DFT results

PET-OMat-S (machine-learned potential) run on Sn5BiSe6 [C2/m] (remark: without LO-TO splitting) finished: highest-frequency Γ mode without LO–TO splitting = 130 cm^-1